{"formula": "low-density non-crystalline InGaZnO4 (mass density 4.75 g/cm³)", "case": "O atom (bonded to 3 In; 3.98 Å from the defect) at an O vacancy (charge 0; the missing O was bonded to 1 In, 1 Ga and 1 Zn; nearest metals Ga at 1.5 Å, In at 1.9 Å, Zn at 2.2 Å, Ga at 3.3 Å and Ga at 3.4 Å)", "xc": "r²SCAN", "remark": "such values missed their lab check; a learned potential made the glass; the sign means little, as η is near 1", "quadrupole coupling C_Q of ¹⁷O [MHz]": 3.71, "field-gradient asymmetry η": 0.93}